DFT results

## LiPbOI (C2/m, no. 12)
MACE-MPA-0 (machine-learned potential) results
lowest optical phonon at the zone centre (negative if imaginary): 35.15 cm⁻¹

## Sn₃ZnO₄ (Pmm2, no. 25)
PBE+D3(BJ) results
lowest optical phonon at the zone centre (negative if imaginary): 59.11 cm⁻¹
mean electronic relative permittivity: 7.304

## CoNi₃B₂ (Fmm2, no. 42)
MACE-MPA-0 (machine-learned potential) results
lowest optical phonon at the zone centre (negative if imaginary): 125.3 cm⁻¹

## Ag₂GaAlO₄ (P3̄m1, no. 164)
DFT-PBE results
lowest optical phonon at the zone centre (negative if imaginary): 45.51 cm⁻¹
mean electronic relative permittivity: 5.944
long-wavelength refractive index (mean over directions): 2.438
birefringence (extraordinary less ordinary index): -0.085

## NiAuSn₈ (C222, no. 21)
DFT-PBE results
lowest optical phonon at the zone centre (negative if imaginary): 39.09 cm⁻¹

## In₂CO (P3m1, no. 156)
DFT-PBE results
lowest optical phonon at the zone centre (negative if imaginary): 75.64 cm⁻¹

## NiCuAl (P3m1, no. 156)
EAM (force field) results
remark: doubtful: it relaxed to a cell whose proportions differ from the given one's by over 8%
lowest optical phonon at the zone centre (negative if imaginary): 83.75 cm⁻¹

## ordered InSe₀.₅S₀.₅ (P6₃mc, no. 186)
PBE+D3(BJ) results
lowest optical phonon at the zone centre (negative if imaginary): 19.76 cm⁻¹

## ZrSnS₄ (P2/m, no. 10)
PBE+D3(BJ) results
lowest optical phonon at the zone centre (negative if imaginary): 38.99 cm⁻¹

## NbMoCN (P6₃mc, no. 186)
PET-MAD-S 1.6 (machine-learned potential) results
lowest optical phonon at the zone centre (negative if imaginary): 110.4 cm⁻¹

## ordered SnS₁.₂₅Se₀.₇₅ (Pm, no. 6)
PET-OMAD-S+D3(BJ) (machine-learned potential) results
lowest optical phonon at the zone centre (negative if imaginary): 43.14 cm⁻¹

## TiNiSi₂ (Pmmn, no. 59)
DFT-PBEsol results
lowest optical phonon at the zone centre (negative if imaginary): 137.0 cm⁻¹